First-principles data

- C8H18Cu3N12O6S2 (P-1): r2SCAN+rVV10 single-crystal elastic constant C24 0.9 GPa, single-crystal elastic constant C25 1.4 GPa, single-crystal elastic constant C26 5.5 GPa, single-crystal elastic constant C34 -0.5 GPa, single-crystal elastic constant C35 6.3 GPa, single-crystal elastic constant C36 -2.1 GPa
- Bi5TiLa3 (P63/mcm, No. 193): r2SCAN+rVV10 single-crystal elastic constant C11 104 GPa, single-crystal elastic constant C12 44.9 GPa, single-crystal elastic constant C13 31.7 GPa, single-crystal elastic constant C33 114 GPa, single-crystal elastic constant C44 30.6 GPa